Calculated properties

crystal & symmetry & case & theory & remark & result \\
\hline
SrPt$_{3}$In$_{2}$ & No. 191 & on the lattice of SrPt3Al2 & PBEsol+SOC & doubtful & density of states within about 0.2 eV of the Fermi level 0.289 states/eV per atom \\
TiNbSi$_{2}$As$_{2}$ & No. 99 & - & WC & - & density of states within about 0.2 eV of the Fermi level 0.311 states/eV per atom \\
SrAu$_{2}$PdGe & No. 44 & - & DFT-r2SCAN & - & density of states within about 0.2 eV of the Fermi level 0.433 states/eV per atom; Drude plasma energy (mean over directions) 5.029 eV; resistivity times mean free path, ρλ (mean over directions) 14.40 10⁻¹⁶ Ω m² \\
B2 RuAl & Pm-3m & -2.4% uniaxial strain along [001] & DFT-PBEsol & - & density of states within about 0.2 eV of the Fermi level 0.763 states/eV per atom; mean Fermi velocity 5.740 10⁵ m/s; Drude plasma energy (mean over directions) 7.967 eV; Drude plasma energy (in the basal plane) 7.924 eV; Drude plasma energy (along c) 8.052 eV; resistivity times mean free path, ρλ (mean over directions) 5.481 10⁻¹⁶ Ω m² \\
FePt$_{2}$Ni & No. 123 & -2.25% uniaxial strain along [001] & r2SCAN+SOC & - & density of states within about 0.2 eV of the Fermi level 0.611 states/eV per atom; largest spin moment on one atom 3.425 μB; largest orbital moment on one atom, in size 0.073 μB \\
Y$_{3}$Te$_{2}$Se & No. 164 & - & AM05 & - & density of states within about 0.2 eV of the Fermi level 0.608 states/eV per atom \\
TaWCo$_{6}$ & No. 123 & - & DFT-HSE06 & - & density of states within about 0.2 eV of the Fermi level 0.580 states/eV per atom \\
Sn$_{3}$C & No. 166 & - & BEEF-vdW & - & density of states within about 0.2 eV of the Fermi level 0.417 states/eV per atom \\
InZrTe & No. 129 & - & DFT-HSE06 & - & density of states within about 0.2 eV of the Fermi level 0.367 states/eV per atom \\
hexagonal TiB$_{2}$ & - & -1.2% biaxial strain in the (10-10) plane & DFT (LDA) & - & density of states within about 0.2 eV of the Fermi level 0.130 states/eV per atom \\
SrAg$_{2}$Al & No. 160 & - & vdW-DF-cx & - & density of states within about 0.2 eV of the Fermi level 0.556 states/eV per atom; mean Fermi velocity 6.353 10⁵ m/s \\
CaCu$_{2}$Ag$_{2}$ & No. 139 & - & DFT-PBEsol & - & density of states within about 0.2 eV of the Fermi level 0.393 states/eV per atom; shear modulus (Hill average) 21.08 GPa; Young's modulus (Hill average) 58.21 GPa; elastic constant C11 90.47 GPa; elastic constant C12 69.12 GPa; elastic constant C13 76.02 GPa \\
WMo$_{2}$C$_{3}$ & No. 8 & - & BEEF-vdW & - & density of states within about 0.2 eV of the Fermi level 0.198 states/eV per atom \\
TaPSe & No. 71 & - & BEEF-vdW & - & density of states within about 0.2 eV of the Fermi level 0.368 states/eV per atom \\
LaSnO & No. 129 & - & HISS+SOC & - & density of states within about 0.2 eV of the Fermi level 0.192 states/eV per atom \\
Mg$_{2}$Y$_{2}$LuIn & No. 164 & - & DFT-HSE06 & - & density of states within about 0.2 eV of the Fermi level 0.562 states/eV per atom \\
HfMoGe$_{2}$ & No. 44 & - & WC & - & density of states within about 0.2 eV of the Fermi level 0.888 states/eV per atom; mean Fermi velocity 2.375 10⁵ m/s \\
TiVCN & P4mm & - & SOGGA & - & density of states within about 0.2 eV of the Fermi level 0.525 states/eV per atom \\
Sc4Zn3Ga & R-3m & - & DFT-r2SCAN & - & density of states within about 0.2 eV of the Fermi level 0.711 states/eV per atom \\
NbMoAg₂Al₄ & P4̄m2 & at the lattice parameters of NbMoCu₂Al₄ & DFT-PBEsol & - & density of states within about 0.2 eV of the Fermi level 0.633 states/eV per atom \\
YZrCu2Ge2 & P-6m2 & - & DFT-PBEsol & - & density of states within about 0.2 eV of the Fermi level 0.342 states/eV per atom; shear modulus (Hill average) 69.96 GPa; Young's modulus (Hill average) 174.6 GPa; elastic constant C11 239.9 GPa; elastic constant C12 76.58 GPa; elastic constant C13 78.38 GPa \\
Ca$_{4}$La$_{4}$IrRu & No. 139 & +0.5% biaxial strain in the (001) plane & DFT-r2SCAN & - & density of states within about 0.2 eV of the Fermi level 0.791 states/eV per atom; energy relative to the unstrained cell 0.470 meV/atom; mean in-plane stress, positive in tension 0.418 GPa \\
ZnTaPt2 & Pmm2 & - & MS2 & - & density of states within about 0.2 eV of the Fermi level 0.556 states/eV per atom; mean Fermi velocity 4.691 10⁵ m/s \\
YPt$_{4}$Ag & No. 216 & - & DFT-PBEsol & - & density of states within about 0.2 eV of the Fermi level 0.723 states/eV per atom; shear modulus (Hill average) 84.79 GPa; Young's modulus (Hill average) 221.9 GPa; elastic constant C11 281.9 GPa; elastic constant C12 149.1 GPa; elastic constant C44 99.84 GPa \\